DFT results

Q: What does LDA give for a neutral In-on-Co antisite in LaCoIn₅ in #123 (28-site supercell, all Δμ = 0 relative to the elemental phases) (remark: doubtful: it includes the strain energy of another functional's geometry)?
A: The defect formation enthalpy ΔHf is 0.4 eV.

Task: estimate the BEEF-vdW result for a neutral Ag vacancy defect in HfAuAg in #107 (27-site supercell, all Δμ = 0 relative to the elemental phases).
Answer: defect formation enthalpy ΔHf 1.0 eV

Task: estimate the PET-MAD-S 1.6 (machine-learned potential) result for a neutral W-on-Nb antisite in NbW3 in P42/mmc (32-atom cell, Nb-rich).
Answer: defect formation enthalpy ΔHf 0.1 eV

Q: What does PET-OMat-S (machine-learned potential) give for a neutral Pt vacancy defect (site 5 of 5) in VPt₁₄Ni in #123 (32-site supercell, all Δμ = 0 relative to the elemental phases)?
A: The defect formation enthalpy ΔHf is 1.2 eV.